Crystal  Symmetry  System  Method  Remark  Result
amorphous In-Ga-Zn-O (In:Ga:Zn = 2:3:1)  -  O atom (neighbours In at 2.08 Å (which has 5 O), In at 2.08 Å (6 O), Zn at 2.15 Å (5 O), In at 2.50 Å (5 O); 3.76 Å from the defect) at an O vacancy (charge 0; the missing O was bonded to 3 In and 1 Ga; nearest metals In at 1.7 Å, In at 2.3 Å, Ga at 2.5 Å, Ga at 2.8 Å and In at 2.8 Å), 1 eV line broadening, absolute energy scale set by the measured peak of ZnO  LAK with a full core hole on r²SCAN geometries  such values missed their lab check; a learned potential made the glass  oxygen K-edge photoabsorption onset (defined by σ reaching 0.25 Mb) 530.67 eV; center of gravity of the O K-edge absorption from 528 to 548 eV 538.13 eV; energy position of peak 1 of 2 in the O K-edge X-ray absorption near-edge structure 533.8 eV; O K-edge XAS peak position (peak 2 of 2) 538.9 eV
ruthenium silicide (RuSi)  Pm-3m, #221  substitutional vanadium on the Ru site  DFT (r2SCAN)  -  V Bader charge 0.72 e; μ(V) 0 μB; relaxation volume -0.8 Å^3; minimum V-Si distance 2.48 angstrom; minimum V-Ru distance 2.97 angstrom
monoclinic ZrO2  P21/c, #14  substitutional Au on the Zr site, total magnetic moment 0 μB for q = -1 and 1 μB for q = -2  HISS  such values missed their lab check  E_em for electron capture at q = -1 (vertical, if radiative) 0.76 eV; vertical excitation energy from the defect level to the CBM, initial charge state -2 3.77 eV
the reaction TiBr* → Ti* + Br* on Al-terminated Al3Ti(110) precovered with 5.7 Al(CH3) per nm²  -  1.4 nm² cell  harmonic transition-state theory on rev-vdW-DF2  this method missed its lab check on clean surfaces' barriers; the layer rearranges into a lower form than its reference; the layer has a lower arrangement that the search missed; the barrier may be too high, as the path starts above the reactants' lowest state; the saddle has no imaginary mode on a rigid slab; counts from the reactant's rearranged layer; the top may be too high, as its layer is in a higher form than the reactant's; the search may have missed a lower arrangement of the layer  log10 of the forward rate constant in s⁻¹ at 200 °C -2.7; log10 of the forward rate constant in s⁻¹ at 300 °C -0.1; log10 of the forward rate constant in s⁻¹ at 400 °C 1.8
Si-N bond breaking by aqueous N(CH3)4⁺/OH⁻ etchant in the Si nitride model cluster Si(NH2)(OH)2-NHSiH3  -  extra explicit H2O: 3, etchant: 1 mol/L, preassociated, mechanism: associative  LC-ωPBE-D3(BJ)/SMD//B3LYP-D4  this method missed its lab check  ΔG of the reactant complex vs. separated reactants (25 °C) -8.9 kJ mol⁻¹; ΔG_TS1 referenced to the separate reactants (Si–O bond making and H transfer, T = 25 °C) 43.2 kJ mol⁻¹; Gibbs free energy of the first intermediate (adduct) relative to the separated reactants at 25 °C 14.7 kJ mol⁻¹; ΔG(TS2, 2 H transfers) vs. separated reactants at 25 °C 27.6 kJ mol⁻¹; ΔG of the second intermediate vs. separated reactants (adduct, 25 °C) -10.8 kJ mol⁻¹; ΔG‡(TS3) relative to separated reactants (Si–N scission + 2 H transfers, 25 °C) 51.0 kJ mol⁻¹
4L GaSe (AbbA/BccB/CbbC/BccB)  -  stacking written from the bottom layer up, anion sites capitalized  DFT (LDA)  not checked against measurements; the LDA lacks long-range dispersion  binding energy per interface between layers 8.83 meV Å⁻²
OH-terminated amorphous HfO2 (6.7 OH nm⁻²)  -  surface Hf atom (bonded to 6 O, and to Cl of the adsorbate; 1.4 Å below the adsorbate-free surface's top heavy atom) beside intact adsorbed NbCl5, adsorbate coverage of 0.84 per nm²  r²SCAN ΔSCF on r²SCAN+rVV10 geometries  its lab check passed, but had no case like this; one small patch, and a learned potential made the glass; a bond of the surface opens; less sure for a transition metal in a compound  ΔBE(Hf 4f7/2) vs. the substrate peak 0.76 eV; initial-state part of BE(Hf 4f7/2) − BE(substrate Hf 4f7/2) 0.64 eV; final-state term of ΔE_B(Hf 4f7/2) relative to the substrate peak 0.12 eV
Y_Hf in the TiN(001)/m-HfO2(010)/TiN(001) stack with 3.7 excess O per nm²  -  z = 2.8 Å from the electrode's outer plane, interface 1, 6 O coordination, 9.4×10¹³ cm⁻²  DFT-PBEsol  one site in one model; only its sign was checked against measurements  electron barrier shift (positive for an increase in effective work function) 0.19 eV
clean AlN(10-10)  -  ordered monolayer of the phosphonic acid C6H6F9O3P (R-PO(OH)2 → RPO3H* + H*, R = 1H,1H,2H,2H-perfluorohexyl, H* on a surface anion), molecules packed at 3.24 per nm², 1 to a cell  rev-vdW-DF2  not checked against measurements; protons moved, so the layer isn't quite the equation's product  energy of reaction per attached molecule starting from the unfunctionalised substrate and the gas (negative if downhill) -6.99 eV; area-normalized reaction energy with respect to the uncoated substrate and the vapor (negative values favorable) -22.6 eV/nm²
amorphous In-Ga oxide (In:Ga = 2:1)  -  O atom (bonded to 3 In and 1 Ga at 1.82 to 2.47 Å), defect-free, quenched sample 7  r²SCAN with semicore states  such values missed their lab check; a learned potential made the glass  nuclear quadrupole coupling constant C_Q of ¹⁷O -3.43 MHz
initially clean Ge(100)-p(2×2) (asymmetric dimers) with 9.4 F/nm² added  -  recoil ejection of F from the surface, outward normal impulse on an outermost fluorine atom bound to 1 surface germanium atom, 1.28 nm² simulation cell at 0 K  DFT (r2SCAN)  -  interatomic distance in the F–Ge bond to the surface before momentum transfer 1.73 angstrom; initial Bader charge of the F recoil atom -0.63 e
tungsten silicide (WSi2)  I4/mmm, #139  P bound to the W vacancy, P adjacent to 7 Si and 1 W, including the cost of creating the W vacancy, relative to gas-phase P2 and pure tungsten  PBEsol on rescaled r²SCAN geometries  not checked against measurements; vacancy energies converge slowly with the cell's size in this crystal  heat of solution without zero-point correction 3.67 eV; zero-point-corrected dissolution energy (zero-point term from r²SCAN) 3.70 eV
clean, OH-free siloxane surface of α-quartz SiO2(0001)  -  reaction ZrCp(NMe2)3 → Zr(C5H5)(NMe2)2* + NMe2* (dissociative adsorption), 1.44 nm² supercell  HSE06-D3(BJ)//r²SCAN+rVV10 with a ωB97M-V cluster correction  r2SCAN+rVV10 missed its lab check on barriers; another bond may react more easily; may be largely strain; the saddle may be that of another motion  ΔE‡_rev (from an intermediate) 0.06 eV
amorphous ternary oxide containing indium and gallium in a mole ratio of 1 to 2  -  O atom (bonded to 1 In and 2 Ga at 1.83 to 2.16 Å), defect-free, melt-quenched sample 4  LAK on r²SCAN geometries  such values missed their lab check; a learned potential made the glass  nuclear quadrupole coupling constant C_Q of ¹⁷O 4.73 MHz
the aqueous cleavage of the Si-N bond of Si(OH)2F-NHSiH3 (a cluster model of silicon nitride) by HO2⁻ (keeping its O-O bond)  -  3 further explicit waters, etchant at 1 mol/L, associative path  ωB97M-V/SMD//B3LYP-D4  this method missed its lab check; ωB97M-V's Si-N barriers are far below those from measured etch rates  Gibbs free energy barrier at 25 °C (largest rise from the reactants or any preceding minimum) 37.8 kJ mol⁻¹; lg(k/s⁻¹) per bond from Eyring theory at 25 °C and c(etchant) = 1 mol/L 6.2; Eyring log(k_2/M⁻¹ s⁻¹) per bond at 25 °C and infinite dilution 9.8
dissociation of adsorbed CH3NC(CH3)NCH2 into adsorbed CH3NC(CH3)NCH and H on Cu(111)  -  -  harmonic transition-state theory on r²SCAN+rVV10//rev-vdW-DF2  the same calculation in rev-vdW-DF2 missed its lab check on barriers  log10 of the forward rate constant in s⁻¹ at 200 °C 2.9; log10 of the forward rate constant in s⁻¹ at 300 °C 4.8; log10 of the forward rate constant in s⁻¹ at 400 °C 6.1; 300 °C reverse rate constant per site at unit coverages, log10(k/s⁻¹) 7.3; log10 of the reaction probability per incident gas molecule at 300 °C 0.0
AlH(CH3) adsorbed on Al/Sc-terminated Al3Sc(111) precovered with 3.0 (Cp) per nm²  -  2.03 nm² cell  rev-vdW-DF2  the surface itself rearranges; may include a further rebuilding of the surface  q_ads (Bader) -0.26 e; Δφ on adsorption 0.04 eV; top harmonic vibrational frequency of the adsorbed species 3045 cm⁻¹
the gas-phase reaction FeCp2 + H2O → FeCp(OH) + CpH  -  -  transition-state theory on CCSD(T)//PBE0-D3(BJ)  not checked against measurements; a large T1 diagnostic; the products need a change of spin; the barrier from the reactants' complex may be much higher  log10 of the pseudo-first-order rate constant in s⁻¹ at 100 Pa of co-reactant and 200 °C -24.3
V_O in a-In-W-O (In:W = 5:1)  -  3-site average, local environment of the O site: 1 In  hybrid DFT (HSE06)  a learned potential made the glass; not checked against measurements  lowest vacancy hopping barrier for a single hop in the +2 charge state 0.74 eV
gaseous SiHFClI  -  name: chlorofluoroiodosilane  binary-encounter-Bethe (BEB) theory on G0W0 levels//ωB97X-D3(BJ)  not checked against measurements  electron kinetic energy at the ionisation cross-section peak (E_peak) 68 eV
Sn segregated at the Σ3 (112)[1-10] symmetric tilt grain boundary in fcc Ir  -  one solute per 0.72 nm² of boundary area  DFT (r2SCAN)  this method missed its lab check  solute segregation energy to the lowest-energy site from a substitutional site in bulk Ir (negative if bound) -0.59 eV
diamond cubic Si  Fd-3m, #227  complex formed by a C interstitial defect and an Al substitutional, M_tot = 0 μ_B at q = +1, M_tot = 1 μ_B at q = 0, metastable state at q = +1  DFT (r2SCAN)  the same atoms are lower as another defect; one charge would lose its carrier to a band; from an extrapolated curve; such barriers missed their lab check, and real ones can be far lower  ΔE_b for electron capture, q = +1 (classical, from potential energy curves along the configuration coordinate) 2.06 eV
second transition state in the aqueous cleavage of the Si-Si bond of Si(SiH3)3-SiH3 (a cluster model of silicon) by OH⁻ with N(CH3)4⁺  -  3 further explicit waters, etchant at 1 mol/L, its parts already together, associative path; at this point: Si-Si breaks  B3LYP-D4/C-PCM  -  interatomic distance r(Si-Si) for the bond to the departing group 2.740 angstrom; imag. freq. (abs. value) 81 cm⁻¹
Li-doped CdTe (F-43m, 9.0×10²⁰ cm⁻³, 6.25% of Cd sites substituted)  -  non-SOC calculation, ordered array of charge-neutral dopants, undoped r2SCAN+rVV10 cell parameters  LAK on r²SCAN geometries  not checked against measurements  Fermi-surface band velocity as a fraction of the undoped band's, corrected for folding by the dopant superlattice 0.95; retained spectral weight (unfolded band, Fermi surface) 97 %; Li character of the band at the Fermi surface 0.5 %; projected weight of the undoped band on the atom to be replaced, at the Fermi surface 1.1 %